HSE06 predicts that a Si dangling bond (backed by two Si and one Ge) with N in place of the Si near the interface of SiO2 on Si0.75Ge0.25(110) strained to Si (0.9 Å into the Si0.75Ge0.25 from interface 2) (remark: one site in one model) has a net spin moment (charge state 0) of 0.00 μB, a length of the N atom's shortest bond, to Si (charge state 0) of 1.795 Å and an intrinsic atomic orbital (IAO) charge of the N atom (charge state 0) of -0.98 e.
rev-vdW-DF2 predicts that AlH3(N(CH3)3) adsorbed on Al-terminated Al3Ta(110) precovered with 5.7 I per nm² (supercell area of 1.4 nm²) (remark: the layer rearranges into a higher form than its reference, and a lower one may exist; an adsorbed state may be short-lived) has a net Bader charge on the adsorbate of -0.03 e, a work function change on adsorption of -0.89 eV and a highest harmonic wavenumber of the adsorbate of 3061 cm-1.
rev-vdW-DF2 gives the reaction Ti(CH3)Cl3* → TiCl3* + CH3* on Al-terminated Al3Ti(110) (remark: this method missed its lab check; the program warned about an electronic state) an activation barrier from the adsorbed reactant of 0.63 eV and an energy of the transition state relative to the gas-phase reactant of -1.61 eV.
LAK on r²SCAN geometries predicts that an O atom (of a hydroxyl; neighbours Zn at 2.00 Å (which has 4 O), Zn at 2.05 Å (3 O), Zn at 2.05 Å (6 O); H at 0.980 Å; 0.98 Å from the defect) at interstitial H (charge -1; as a hydroxyl; nearest metals Zn at 2.5 Å, Zn at 2.5 Å, Zn at 2.7 Å, Ga at 2.8 Å and In at 3.1 Å) in amorphous In-Ga-Zn oxide (In:Ga:Zn = 1:1:2) (remark: such values missed their lab check; a learned potential made the glass; it may ionize in a larger cell; metals trap two of the electrons, and in HSE06 such forms are almost never as stable as charge +1; includes a lasting rearrangement of the glass) has a quadrupole coupling C_Q of ¹⁷O of -5.35 MHz and a field-gradient asymmetry η of 0.46.
transition-state theory with Eckart tunneling on PW6B95-D3(BJ)//ωB97X-D3(BJ) predicts that the gas-phase silylation Pt(MeCp)(CH3)3 + Si2Cl6 → Pt(SiCl3)(MeCp)(CH3)2 + SiCl3CH3 (remark: not checked against measurements; part of the path wasn't followed, so the barrier may be higher; a far lower saddle may exist) has a log10 of the rate constant in cm³ molecule⁻¹ s⁻¹ (100 °C, high-pressure limit) of -43.5, a log10 of the rate constant in cm³ molecule⁻¹ s⁻¹ (200 °C, high-pressure limit) of -37.9, a log10 of the rate constant in cm³ molecule⁻¹ s⁻¹ (300 °C, high-pressure limit) of -34.2 and a log10 of the rate constant in cm³ molecule⁻¹ s⁻¹ (400 °C, high-pressure limit) of -31.5.
LAK on r²SCAN geometries gives a Zn atom (bonded to 4 O; 3.99 Å from the defect) at an O vacancy holding one H (charge -1; as H on metal; the missing O was bonded to 2 In, 1 Ga and 1 Zn; nearest metals Ga at 1.9 Å, Zn at 2.1 Å, In at 2.2 Å, In at 2.4 Å and In at 3.6 Å) in a-InGaZnO (In:Ga:Zn = 3:2:1) (remark: such values missed their lab check; a learned potential made the glass; it may ionize in a larger cell; metals trap two of the electrons, and in HSE06 such forms are almost never as stable as charge +1) a quadrupole coupling C_Q of ⁶⁷Zn of 23.0 MHz.
DD-PBE0 on HSE06 geometries gives a Zn–Al defect pair (ZnGa–AlGa) in monoclinic gallia (charge 0, spin 1/2, on the Ga site with 4 O at a mean 1.84 Å and the Ga site with 6 O at a mean 2.00 Å, about C1 symmetry, nucleus: Zn with 4 O at 1.89 to 2.03 Å, part of the defect, 2.03 Å from the atom with the most spin) a quadrupole coupling eQVzz/h of ⁶⁷Zn of 28.2 MHz and a net spin on the atom (in its Voronoi cell) of 0.002 electrons.
r²SCAN with HSE06 band edges predicts that interstitial P in Si2CN4 [Aea2] (remark: a lower state may be missing; the host's gap may be too narrow) has a transition level above valence band (+1/0) of 2.16 eV, a transition level below conduction band (+1/0) of 3.61 eV, a transition level above valence band (0/-1) of 2.79 eV and a transition level below conduction band (0/-1) of 2.98 eV.
RPBE at r²SCAN's lattice predicts that a Si–Ca defect pair (SiGa–CaGa) in GaN (gallium(III) nitride) (charge state 0, C1 symmetry) has a mean distance from Si to 2 N neighbours (for the defect's Si) of 1.748 Å.
optB86b-vdW on r²SCAN geometries gives a W-on-Sc substitution (WSc) in ScAl [Pm-3m] (chemical potentials bounded by the elemental phases or spontaneous vacancy formation, competing compounds not considered) (remark: not checked against measurements) a solution energy (Sc-rich, W from bulk W) of 2.31 eV and a solution energy (Al-rich, W from bulk W) of 1.36 eV.
HSE06 on r²SCAN+rVV10 geometries predicts that Ca/Si co-substituted wurtzite Al0.75Sc0.25N with cation-site fractions of 2.08% Ca and 2.08% Si (zero external stress, single Al34Sc12SiCaN48 SQS cell, lowest-lying free (unconstrained) switching path found, 48-f.u. cell) has a calculated band gap (at the transition state) of 4.4 eV.
PBEsol on r²SCAN geometries predicts that a Li-on-Ni substitution (LiNi) in Ni2Si (dinickel silicide) [Pnma] (most stable of the symmetry-inequivalent sites, chemical-potential limits from the pure elements or the onset of spontaneous vacancies, other compounds neglected) (remark: not checked against measurements) has a solution energy (Ni-rich, Li from bulk Li) of 0.45 eV and a solution energy (Si-rich, Li from bulk Li) of -0.49 eV.